Relaxed structures from a DFT study of these cases:
- an O vacancy with added N near the interface of HfO2 on GaN(0001)
- an O vacancy near the interface of HfO2 on GaN(0001)

They can include metastable forms and reference structures, such as a clean host or a free molecule. Learned potentials proposed many of the starting structures, and made any amorphous part.

A periodic cell (Ga75H4Hf36N76O72, charge +5), relaxed in r2SCAN:
263
Lattice="11.4785 0 0 -0.4415 11.47 0 0.3635 -0.1144 23.3649" pbc="T T T"
N 6.729 0.421 0.08
N 8.954 2.615 0.08
N 5.778 3.372 0.071
N 2.564 3.968 0.116
N 10.986 4.742 0.144
N 4.92 6.349 0.065
N 1.828 7.018 0.105
N 1.001 10.252 0.119
N 0.57 1.576 0.186
N 10.246 7.892 0.163
N 6.995 8.616 0.171
N 4.174 9.331 0.175
N 8.03 5.626 0.262
N 9.321 10.93 0.343
N 3.674 0.969 0.365
Ga 4.369 4.559 0.72
Ga 0.574 8.433 0.737
Ga 8.485 0.856 0.798
Ga 10.744 2.918 0.835
Ga 7.536 3.793 0.797
Ga 1.273 5.265 0.81
Ga 3.565 7.59 0.835
Ga 8.794 9.094 0.761
Ga 5.843 10.072 0.802
Ga 2.808 10.588 0.771
Ga 5.396 1.624 0.873
Ga 2.252 2.196 0.902
Ga 9.837 6.113 0.855
Ga 6.639 6.85 0.941
Ga -0.345 11.375 1.004
N 4.45 4.579 2.713
N 0.525 8.4 2.721
N 8.88 9.146 2.741
N 8.475 0.776 2.759
N 5.386 1.548 2.802
N 2.276 2.258 2.834
N 10.688 3.012 2.795
N 7.581 3.823 2.759
N 1.367 5.325 2.765
N 9.785 6.109 2.796
N 6.67 6.862 2.841
N 3.59 7.62 2.775
N 5.833 9.981 2.767
N 2.741 10.669 2.76
N -0.368 11.421 2.894
Ga 6.717 0.274 3.428
Ga 3.624 0.98 3.418
Ga 8.91 2.546 3.425
Ga 5.804 3.339 3.405
Ga 2.708 4.06 3.411
Ga 11.096 4.81 3.431
Ga 8.025 5.596 3.439
Ga 4.897 6.336 3.426
Ga 1.818 7.111 3.402
Ga 10.232 7.904 3.397
Ga 7.13 8.669 3.422
Ga 4.073 9.412 3.396
Ga 0.998 10.146 3.442
Ga 9.314 10.924 3.43
Ga 0.515 1.753 3.481
N 6.707 0.257 5.37
N 3.615 1.007 5.367
N 0.505 1.78 5.417
N 8.907 2.55 5.384
N 5.812 3.327 5.355
N 2.717 4.078 5.369
N 11.098 4.839 5.39
N 8.015 5.616 5.383
N 4.916 6.369 5.372
N 1.824 7.133 5.36
N 10.221 7.909 5.361
N 7.134 8.668 5.373
N 4.056 9.419 5.354
N 0.962 10.18 5.392
N 9.333 10.948 5.378
Ga 11.539 -0.012 6.022
Ga 8.464 0.761 6.023
Ga 5.383 1.535 5.993
Ga 2.284 2.286 6.001
Ga 7.575 3.833 6.006
Ga 4.483 4.59 6.01
Ga 1.388 5.354 6.011
Ga 9.777 6.133 6.022
Ga 6.68 6.892 6.022
Ga 3.586 7.649 6.008
Ga 0.499 8.4 6.028
Ga 8.894 9.177 6.037
Ga 5.811 9.947 6.015
Ga 2.733 10.696 6.009
Ga 10.663 3.064 6.051
N 5.402 1.523 7.936
N 2.293 2.287 7.949
N 7.588 3.836 7.95
N 11.543 0.011 7.978
N 8.473 0.75 7.967
N 10.676 3.077 8.029
N 4.506 4.589 7.955
N 1.402 5.362 7.97
N 9.771 6.143 7.982
N 6.684 6.9 7.982
N 3.587 7.652 7.966
N 0.493 8.405 7.983
N 8.899 9.193 7.99
N 5.812 9.945 7.961
N 2.731 10.703 7.953
Ga 6.714 0.243 8.62
Ga 3.642 1.021 8.566
Ga 0.546 1.778 8.608
Ga 8.876 2.531 8.577
Ga 5.836 3.298 8.578
Ga 2.741 4.07 8.556
Ga 11.111 4.901 8.611
Ga 8.008 5.615 8.614
Ga 4.915 6.38 8.605
Ga 1.831 7.145 8.62
Ga 7.138 8.689 8.642
Ga 4.058 9.43 8.606
Ga 0.957 10.2 8.573
Ga 10.201 7.919 8.659
Ga 9.352 10.963 8.666
N 3.667 1.036 10.495
N 8.87 2.521 10.531
N 5.862 3.285 10.517
N 2.776 4.061 10.492
N 0.952 10.22 10.506
N 6.737 0.238 10.569
N 0.565 1.815 10.626
N 11.12 4.937 10.608
N 7.982 5.616 10.578
N 4.884 6.388 10.572
N 1.805 7.145 10.606
N 10.183 7.94 10.625
N 7.127 8.715 10.589
N 4.044 9.443 10.559
N 9.373 10.987 10.633
Ga 10.638 3.106 10.919
Ga 4.539 4.559 11.104
Ga 1.483 5.303 11.143
Ga 6.665 6.944 11.145
Ga 0.475 8.477 11.14
Ga 2.719 10.74 11.095
Ga 11.586 -0.007 11.235
Ga 5.426 1.518 11.203
Ga 2.398 2.304 11.156
Ga 7.591 3.812 11.166
Ga 3.569 7.689 11.2
Ga 8.466 0.75 11.255
Ga 9.708 6.181 11.28
Ga 5.784 9.974 11.263
Ga 8.87 9.217 11.367
N 10.408 3.23 12.865
O 4.853 4.22 12.927
H 8.797 9.324 12.923
O 2.528 11.007 12.89
O 5.485 1.264 13.015
O 2.142 5.288 12.958
O 6.388 6.991 12.99
O 0.618 8.608 13.024
O 0.384 0.064 13.092
O 2.62 2.395 13.051
O 7.719 3.78 13.1
O 9.282 6.253 13.093
O 3.362 7.921 13.093
O 5.653 9.975 13.129
O 8.405 0.814 13.188
O 11.394 3.794 13.367
Hf 1.567 7.038 13.888
Hf 0.868 1.773 14.033
Hf 6.399 5.176 14.013
Hf 4.017 0.737 14.168
Hf 5.099 8.097 14.202
Hf 3.403 4.321 14.323
Hf 8.797 2.538 14.357
Hf 1.258 10.135 14.367
O 4.678 6.072 14.6
Hf 6.885 11.102 14.555
O 11.43 6.006 14.748
Hf 9.421 6.236 14.99
O 6.783 9.027 15.005
O 10.559 1.661 15.093
O 2.006 0.755 15.19
O 3.13 10.345 15.166
O 1.621 3.31 15.266
O 2.413 5.881 15.436
O 4.067 2.452 15.485
O 7.441 6.251 15.531
O 1.434 8.263 15.509
O 5.584 0.262 15.572
O 7.635 1.624 15.628
O 6.053 4.061 15.67
O 9.386 4.203 15.695
O -0.15 10.251 15.814
O 8.502 10.735 15.906
Hf 0.748 4.843 16.228
O 9.702 7.906 16.219
O 4.284 8.33 16.186
Hf 10.604 0.268 16.652
Hf 5.902 2.159 16.709
Hf 7.822 8.847 16.679
Hf 4.203 10.347 16.9
Hf 2.573 2.184 17.033
Hf 2.91 7.133 17.015
Hf -0.035 8.65 17.186
Hf 6.484 5.423 17.312
O 4.541 5.783 17.257
O 6.211 10.001 17.254
O 2.376 4.304 17.38
O 0.756 1.427 17.456
O 0.647 6.549 17.48
O 3.496 0.459 17.729
O 7.194 3.446 17.735
Hf 9.139 3.578 17.774
O 11.235 4.077 17.782
O 7.078 7.319 17.92
O 1.988 8.895 17.908
O 9.778 1.639 18.029
O 4.386 2.793 18.14
O 10.621 10.303 18.173
O 6.04 0.802 18.329
O 8.937 5.557 18.431
O 8.254 9.507 18.668
Hf 3.756 4.683 18.827
O 4.386 9.849 18.923
O 3.031 6.72 19.065
O 10.474 7.69 19.132
Hf 11.551 2.283 19.216
Hf 11.007 5.702 19.151
Hf 6.402 10.46 19.22
O 5.788 4.942 19.282
O 2.092 2.783 19.355
Hf 4.345 1.029 19.635
O 10.03 3.648 19.734
Hf 8.128 7.408 19.666
Hf 2.82 8.949 19.745
Hf 9.643 10.48 19.945
O 11.425 0.609 20.288
O 6.503 8.73 20.331
O 8.368 0.148 20.403
O 2.361 10.758 20.403
O 1.17 5.208 20.473
O 5.53 2.468 20.688
O 5.742 -0.003 20.784
O 1.293 7.925 20.848
O 3.747 4.701 20.953
O 9.024 8.733 20.992
O 10.029 5.967 21.062
O 7.039 6.361 21.142
O 3.973 7.873 21.144
Hf 6.139 4.372 21.17
O 7.904 3.405 21.252
O 11.127 9.929 21.291
O 2.924 1.523 21.356
O 11.667 2.906 21.351
Hf 2.131 3.329 21.439
Hf 2.562 6.452 21.368
Hf 10.806 7.925 21.43
Hf 7.096 1.314 21.496
Hf 1.434 -0.017 21.656
Hf 9.956 3.928 21.756
Hf 5.84 7.933 21.988
H 8.261 5.764 22.639
H 4.004 0.956 22.712
H 9.785 10.815 22.696

A periodic cell (Ga75H4Hf36N76O72, charge +3, net moment 2 μB), relaxed in HSE06:
263
Lattice="11.4785 0 0 -0.4415 11.47 0 0.3635 -0.1144 23.3649" pbc="T T T"
N 6.693 0.416 0.096
N 8.93 2.594 0.081
N 5.755 3.349 0.079
N 2.54 3.969 0.11
N 10.962 4.711 0.142
N 4.882 6.358 0.089
N 1.797 7.01 0.124
N 10.215 7.869 0.11
N 0.971 10.243 0.104
N 0.546 1.577 0.177
N 6.964 8.621 0.209
N 4.141 9.324 0.211
N 7.994 5.619 0.278
N 9.307 10.919 0.338
N 3.65 0.961 0.389
Ga 4.35 4.545 0.734
Ga 0.53 8.423 0.721
Ga 8.459 0.835 0.801
Ga 10.721 2.902 0.841
Ga 7.52 3.778 0.802
Ga 1.239 5.251 0.82
Ga 9.816 6.092 0.839
Ga 8.777 9.08 0.752
Ga 2.775 10.582 0.785
Ga 5.37 1.607 0.908
Ga 2.225 2.186 0.906
Ga 3.518 7.579 0.895
Ga 5.818 10.072 0.856
Ga 6.623 6.847 0.958
Ga -0.362 11.379 1
N 4.436 4.572 2.72
N 0.503 8.393 2.71
N 8.868 9.136 2.737
N 8.459 0.765 2.763
N 5.37 1.54 2.827
N 2.258 2.256 2.839
N 10.67 3.003 2.799
N 7.565 3.813 2.764
N 1.348 5.316 2.772
N 9.771 6.1 2.787
N 3.568 7.612 2.812
N 5.815 9.975 2.803
N 2.719 10.661 2.768
N 6.654 6.854 2.855
N -0.382 11.416 2.892
Ga 6.705 0.271 3.442
Ga 3.601 0.977 3.421
Ga 8.894 2.536 3.424
Ga 5.789 3.335 3.411
Ga 2.691 4.057 3.412
Ga 11.076 4.802 3.428
Ga 8.013 5.589 3.436
Ga 4.88 6.331 3.438
Ga 1.788 7.106 3.407
Ga 10.214 7.896 3.39
Ga 7.118 8.665 3.426
Ga 4.049 9.414 3.411
Ga 0.973 10.14 3.437
Ga 9.301 10.915 3.422
Ga 0.497 1.748 3.479
N 6.707 0.249 5.384
N 3.611 0.999 5.374
N 0.502 1.772 5.424
N 8.905 2.54 5.391
N 5.81 3.32 5.364
N 2.716 4.073 5.372
N 11.095 4.829 5.396
N 8.016 5.604 5.385
N 4.914 6.36 5.385
N 1.818 7.125 5.367
N 10.22 7.899 5.36
N 7.135 8.657 5.382
N 4.052 9.412 5.369
N 0.958 10.169 5.392
N 9.331 10.938 5.377
Ga 11.54 -0.027 6.005
Ga 8.469 0.747 6.015
Ga 5.383 1.524 5.984
Ga 2.287 2.279 5.985
Ga 10.664 3.053 6.042
Ga 7.578 3.821 5.998
Ga 4.485 4.58 6.004
Ga 1.39 5.345 6.001
Ga 9.778 6.125 6.01
Ga 6.684 6.878 6.013
Ga 3.588 7.638 6
Ga 0.498 8.391 6.02
Ga 8.898 9.164 6.026
Ga 5.814 9.932 6.006
Ga 2.73 10.684 5.999
N 5.412 1.52 7.936
N 2.304 2.288 7.941
N 11.552 -0.001 7.972
N 8.485 0.745 7.973
N 7.599 3.828 7.955
N 4.513 4.585 7.957
N 1.411 5.359 7.973
N 9.778 6.141 7.983
N 6.694 6.887 7.984
N 3.596 7.646 7.968
N 0.501 8.401 7.986
N 8.91 9.188 7.992
N 5.821 9.933 7.963
N 2.737 10.697 7.953
N 10.685 3.069 8.052
Ga 3.647 1.018 8.536
Ga 2.749 4.07 8.541
Ga 6.72 0.235 8.591
Ga 0.567 1.76 8.573
Ga 8.876 2.525 8.565
Ga 5.839 3.299 8.56
Ga 11.119 4.907 8.588
Ga 8.016 5.61 8.602
Ga 4.921 6.377 8.593
Ga 1.84 7.147 8.603
Ga 10.21 7.919 8.648
Ga 7.146 8.678 8.618
Ga 4.062 9.427 8.586
Ga 0.966 10.196 8.56
Ga 9.362 10.958 8.65
N 3.679 1.037 10.472
N 5.879 3.289 10.509
N 2.792 4.068 10.49
N 0.976 10.219 10.503
N 6.757 0.227 10.553
N 0.597 1.802 10.608
N 8.897 2.518 10.561
N 11.136 4.92 10.606
N 8.006 5.604 10.578
N 4.899 6.383 10.572
N 1.822 7.149 10.603
N 10.207 7.937 10.629
N 7.146 8.693 10.577
N 4.059 9.44 10.554
N 9.394 10.988 10.635
Ga 10.683 3.079 10.813
Ga 5.441 1.512 11.147
Ga 2.423 2.305 11.127
Ga 4.559 4.555 11.101
Ga 1.5 5.316 11.114
Ga 6.685 6.922 11.132
Ga 0.499 8.48 11.133
Ga 2.743 10.745 11.078
Ga 11.613 -0.01 11.222
Ga 8.478 0.736 11.234
Ga 7.603 3.812 11.167
Ga 3.589 7.686 11.191
Ga 5.808 9.952 11.211
Ga 9.732 6.172 11.27
Ga 8.885 9.208 11.338
N 10.505 3.234 12.882
O 4.839 4.232 12.944
H 8.764 9.365 12.906
O 2.608 11.034 12.883
O 5.494 1.275 12.952
O 2.643 2.421 13.04
O 2.125 5.316 12.959
O 6.421 6.934 12.988
O 0.683 8.641 13.025
O 0.45 0.071 13.08
O 7.679 3.757 13.106
O 9.35 6.281 13.084
O 3.407 7.916 13.098
O 5.738 9.902 13.103
O 8.378 0.791 13.214
O 11.479 3.844 13.3
Hf 1.574 7.061 13.907
Hf 0.867 1.814 13.99
Hf 4.059 0.833 14.149
Hf 6.405 5.145 14.05
Hf 5.151 8.051 14.188
Hf 8.828 2.525 14.301
Hf 3.364 4.342 14.308
Hf 1.359 10.194 14.345
Hf 6.923 10.947 14.474
O 4.682 6.064 14.619
O 11.471 6.083 14.816
Hf 9.443 6.245 14.977
O 6.846 8.957 15.03
O 2.016 0.79 15.142
O 10.586 1.654 15.088
O 3.236 10.483 15.182
O 1.603 3.347 15.283
O 5.785 0.397 15.495
O 4.08 2.513 15.486
O 9.463 4.192 15.512
O 2.433 5.911 15.481
O 7.466 6.235 15.515
O 1.541 8.312 15.504
O 6.127 4.085 15.751
O -0.095 10.232 15.769
O 7.932 1.976 15.931
O 8.522 10.747 15.854
O 4.362 8.431 16.147
O 9.693 7.949 16.184
Hf 0.763 4.898 16.311
Hf 10.673 0.226 16.619
Hf 7.871 8.898 16.741
Hf 5.93 2.238 16.752
Hf 4.307 10.502 16.911
Hf 2.566 2.229 17.047
Hf 3.069 7.211 16.968
Hf -0.008 8.641 17.105
O 4.652 5.854 17.273
O 6.27 10.068 17.251
O 0.769 1.392 17.429
Hf 9.094 3.276 17.449
Hf 6.657 5.416 17.383
O 2.361 4.347 17.459
O 0.388 6.527 17.542
O 3.489 0.512 17.709
O 11.172 3.918 17.694
O 7.183 3.416 17.898
O 1.923 8.821 17.916
O 8.901 5.337 17.982
O 7.173 7.357 17.976
O 9.816 1.452 18.073
O 4.407 2.87 18.121
O 10.58 10.203 18.137
O 5.931 0.769 18.263
O 8.175 9.618 18.747
Hf 3.818 4.805 18.829
O 4.372 9.767 18.841
Hf 10.602 5.598 19.017
O 3.065 6.76 19.013
Hf 11.539 2.282 19.188
O 10.086 7.568 19.247
O 2.16 2.597 19.325
O 5.845 5.036 19.312
Hf 6.331 10.567 19.259
Hf 4.222 1.187 19.657
O 9.947 3.598 19.661
Hf 2.79 8.945 19.731
Hf 7.925 7.686 19.835
Hf 9.625 10.562 19.95
O 11.412 0.614 20.29
O 8.297 0.227 20.434
O 2.348 10.766 20.363
O 1.34 5.09 20.532
O 6.404 8.896 20.476
O 5.497 2.551 20.668
O 5.652 0.104 20.75
O 1.239 7.844 20.793
O 3.843 4.732 20.967
O 10.062 5.84 21.07
O 3.916 7.9 21.144
O 8.994 8.898 21.105
Hf 6.107 4.449 21.203
O 6.975 6.465 21.203
O 11.178 9.896 21.172
O 11.665 2.896 21.274
O 7.865 3.437 21.292
O 2.925 1.508 21.395
Hf 2.54 6.443 21.409
Hf 10.753 7.899 21.355
Hf 7.024 1.387 21.54
Hf 2.126 3.354 21.45
Hf 1.435 -0.036 21.653
Hf 9.94 3.862 21.727
Hf 5.711 7.998 22.127
H 3.981 0.951 22.739
H 8.243 5.746 22.656
H 9.754 10.795 22.693

A periodic cell (Ga75H4Hf36N76O72, charge +2, net moment 1 μB), relaxed in HSE06:
263
Lattice="11.4785 0 0 -0.4415 11.47 0 0.3635 -0.1144 23.3649" pbc="T T T"
N 6.691 0.413 0.098
N 8.933 2.588 0.091
N 5.756 3.345 0.082
N 2.546 3.964 0.112
N 4.879 6.36 0.097
N 1.796 7.006 0.121
N 10.211 7.863 0.106
N 0.97 10.238 0.108
N 0.546 1.569 0.192
N 10.963 4.704 0.155
N 6.961 8.621 0.215
N 4.138 9.323 0.219
N 7.99 5.618 0.284
N 9.306 10.914 0.339
N 3.65 0.956 0.396
Ga 4.353 4.544 0.734
Ga 0.527 8.416 0.716
Ga 8.776 9.075 0.75
Ga 8.458 0.83 0.801
Ga 7.521 3.774 0.801
Ga 1.241 5.246 0.816
Ga 9.815 6.088 0.84
Ga 2.771 10.58 0.791
Ga 5.37 1.605 0.91
Ga 2.225 2.182 0.909
Ga 10.723 2.895 0.85
Ga 3.513 7.576 0.898
Ga 5.816 10.072 0.86
Ga 6.62 6.846 0.96
Ga -0.363 11.371 1.003
N 4.433 4.571 2.721
N 0.499 8.39 2.708
N 8.864 9.133 2.736
N 8.455 0.761 2.763
N 5.366 1.539 2.829
N 2.255 2.255 2.84
N 10.666 3 2.804
N 7.561 3.811 2.763
N 1.346 5.314 2.769
N 9.767 6.099 2.787
N 3.563 7.611 2.816
N 5.809 9.973 2.807
N 2.714 10.66 2.773
N 6.649 6.853 2.857
N -0.386 11.411 2.894
Ga 6.7 0.27 3.445
Ga 3.596 0.976 3.425
Ga 8.889 2.533 3.423
Ga 5.784 3.334 3.412
Ga 2.687 4.056 3.414
Ga 11.074 4.801 3.427
Ga 8.008 5.587 3.437
Ga 4.875 6.329 3.442
Ga 1.782 7.103 3.41
Ga 10.21 7.894 3.391
Ga 7.114 8.664 3.427
Ga 4.043 9.412 3.416
Ga 0.968 10.136 3.441
Ga 9.297 10.912 3.424
Ga 0.495 1.744 3.479
N 6.699 0.249 5.385
N 3.602 0.999 5.375
N 0.497 1.77 5.417
N 8.896 2.539 5.384
N 5.801 3.321 5.363
N 2.707 4.074 5.371
N 11.088 4.83 5.389
N 8.009 5.605 5.383
N 4.905 6.36 5.387
N 1.81 7.124 5.368
N 10.214 7.9 5.36
N 7.129 8.657 5.382
N 4.044 9.411 5.372
N 0.951 10.168 5.394
N 9.324 10.937 5.375
Ga 11.534 -0.024 6.009
Ga 8.462 0.748 6.016
Ga 5.373 1.525 5.987
Ga 2.277 2.28 5.991
Ga 10.657 3.052 6.038
Ga 7.57 3.821 5.997
Ga 4.474 4.58 6.01
Ga 1.381 5.344 6.008
Ga 9.773 6.123 6.012
Ga 6.676 6.878 6.015
Ga 3.578 7.637 6.007
Ga 0.492 8.391 6.026
Ga 8.892 9.164 6.028
Ga 5.806 9.932 6.008
Ga 2.722 10.685 6.005
N 5.399 1.522 7.935
N 2.29 2.293 7.939
N 7.587 3.831 7.947
N 11.544 0.005 7.968
N 8.475 0.745 7.966
N 10.672 3.071 8.02
N 4.498 4.587 7.96
N 1.397 5.359 7.974
N 9.771 6.141 7.979
N 6.682 6.89 7.982
N 3.583 7.646 7.973
N 0.494 8.403 7.989
N 8.902 9.189 7.99
N 5.811 9.934 7.961
N 2.727 10.701 7.956
Ga 3.63 1.027 8.543
Ga 6.71 0.239 8.589
Ga 0.546 1.774 8.591
Ga 8.876 2.53 8.562
Ga 5.829 3.302 8.561
Ga 2.732 4.071 8.556
Ga 11.105 4.892 8.599
Ga 8.008 5.611 8.598
Ga 4.91 6.378 8.597
Ga 1.825 7.142 8.618
Ga 10.203 7.919 8.649
Ga 7.138 8.681 8.619
Ga 4.051 9.429 8.589
Ga 0.952 10.203 8.568
Ga 9.357 10.962 8.65
N 6.741 0.229 10.546
N 3.663 1.047 10.475
N 8.867 2.518 10.526
N 5.86 3.295 10.505
N 2.772 4.072 10.505
N 0.961 10.229 10.508
N 0.579 1.814 10.583
N 11.116 4.925 10.589
N 7.997 5.61 10.568
N 4.89 6.386 10.574
N 1.807 7.146 10.616
N 10.199 7.944 10.624
N 7.138 8.698 10.574
N 4.049 9.443 10.553
N 9.389 10.992 10.63
Ga 10.642 3.094 10.928
Ga 5.426 1.518 11.148
Ga 7.591 3.813 11.149
Ga 4.541 4.559 11.107
Ga 1.463 5.302 11.148
Ga 6.68 6.924 11.127
Ga 0.489 8.488 11.141
Ga 2.731 10.752 11.072
Ga 11.607 0.019 11.238
Ga 8.468 0.744 11.209
Ga 2.393 2.307 11.15
Ga 3.576 7.686 11.192
Ga 5.799 9.958 11.21
Ga 9.731 6.171 11.258
Ga 8.88 9.216 11.335
N 10.6 3.024 12.844
O 4.853 4.236 12.946
H 8.763 9.37 12.902
O 2.612 11.037 12.874
O 5.492 1.28 12.951
O 2.172 5.356 12.964
O 6.429 6.935 12.983
O 0.683 8.658 13.029
O 0.451 0.104 13.096
O 2.656 2.421 13.062
O 7.694 3.776 13.086
O 9.351 6.309 13.068
O 3.423 7.936 13.098
O 5.754 9.911 13.1
O 8.395 0.787 13.192
O 0.146 3.771 13.196
Hf 1.591 7.09 13.912
Hf 0.782 1.904 14.011
Hf 6.416 5.147 14.049
Hf 4.032 0.862 14.138
Hf 8.918 2.539 14.203
Hf 5.168 8.061 14.18
Hf 3.366 4.35 14.3
Hf 1.347 10.253 14.34
Hf 6.939 10.969 14.472
O 4.693 6.075 14.621
O 0.011 6.098 14.81
Hf 9.46 6.249 14.954
O 6.861 8.97 15.024
O 2.007 0.815 15.145
O 10.594 1.684 15.236
O 3.235 10.509 15.181
O 1.639 3.352 15.324
O 5.8 0.402 15.492
O 4.107 2.521 15.488
O 9.499 4.205 15.453
O 2.441 5.919 15.498
O 7.483 6.239 15.506
O 1.552 8.329 15.509
O 6.14 4.099 15.758
O -0.104 10.226 15.772
O 7.963 2.001 15.866
O 8.529 10.752 15.869
O 4.377 8.446 16.135
O 9.698 7.95 16.182
Hf 0.765 4.905 16.31
Hf 10.694 0.213 16.653
Hf 5.962 2.236 16.72
Hf 7.88 8.901 16.734
Hf 4.314 10.517 16.897
Hf 2.575 2.225 17.028
Hf 3.108 7.211 16.966
Hf 0.011 8.631 17.079
Hf 9.117 3.219 17.343
O 4.676 5.858 17.279
O 6.273 10.063 17.252
Hf 6.7 5.396 17.378
O 0.795 1.368 17.475
O 2.352 4.353 17.489
O 0.347 6.514 17.556
O 3.493 0.508 17.71
O 11.167 3.888 17.675
O 7.224 3.382 17.88
O 8.901 5.291 17.924
O 1.929 8.796 17.917
O 7.191 7.35 17.975
O 9.821 1.432 18.104
O 4.422 2.871 18.103
O 10.602 10.161 18.163
O 5.933 0.771 18.25
Hf 3.839 4.801 18.82
O 8.172 9.628 18.752
O 4.371 9.766 18.832
Hf 10.56 5.567 19.002
O 3.082 6.755 19.02
Hf 11.553 2.284 19.197
O 2.2 2.584 19.344
O 5.882 5.019 19.301
O 10.016 7.521 19.282
Hf 6.326 10.578 19.253
Hf 4.22 1.206 19.637
O 9.98 3.601 19.683
Hf 2.794 8.943 19.724
Hf 7.904 7.71 19.837
Hf 9.627 10.564 19.955
O 11.41 0.616 20.304
O 8.293 0.231 20.441
O 2.332 10.754 20.356
O 1.368 5.069 20.544
O 6.39 8.92 20.49
O 5.645 0.115 20.743
O 5.501 2.56 20.661
O 1.229 7.83 20.784
O 3.873 4.739 20.966
O 10.09 5.814 21.093
O 8.99 8.912 21.115
Hf 6.121 4.451 21.192
O 6.967 6.477 21.204
O 3.913 7.91 21.151
O 11.179 9.887 21.175
O 0.22 2.883 21.291
O 7.876 3.434 21.3
Hf 10.742 7.885 21.344
O 2.939 1.486 21.408
Hf 2.157 3.344 21.445
Hf 2.543 6.439 21.398
Hf 7.02 1.388 21.537
Hf 1.436 -0.043 21.652
Hf 9.965 3.851 21.734
Hf 5.704 8.003 22.132
H 3.976 0.945 22.745
H 8.247 5.74 22.659
H 9.755 10.788 22.694
